formula & symmetry & method & atomic volume [Å³/atom] \\
\hline
orthorhombic calcium zinc aluminum silicide (CaZn$_2$AlSi) & Imm2 & DFT-LDA & 17 \\
Ta2AgCl12 & P-1 & DFT-LDA & 22 \\
trigonal Ba-Mg-Hg-Al compound BaMgHg$_2$Al$_2$ & P$\bar{3}$m1 & HSE & 25 \\
trigonal In$_2$Al$_4$P$_3$Sb$_3$ & P3m1 & r²SCAN & 27 \\